Task: estimate the transition-state theory on ωB97M-V//r2SCAN+rVV10 result for the reaction O-Co(C5H5)* + H2O + H2O → O-Co(OH)* + CpH + H2O (co-reactant's ligand exchange; following O-H* + CoCp2 → O-Co(C5H5)* + CpH; the grafted Co is bonded to one O and one OH of the surface) on low-cristobalite SiO₂(101) with 4.9 single silanol groups per square nanometre (surface cell area 1.63 nm²) (remark: r2SCAN+rVV10 missed its lab check on barriers; a spin crossing wasn't calculated; the products lie above the transition state; the reference surface isn't in its lowest form; the reference surface relaxed to a lower form).
Answer: log10(k/s⁻¹) from the adsorbed state at 100 °C -14.7, log10(k/s⁻¹) from the adsorbed state at 200 °C -9.3, log10(k/s⁻¹) from the adsorbed state at 300 °C -5.9 and log10(k/s⁻¹) from the adsorbed state at 400 °C -3.4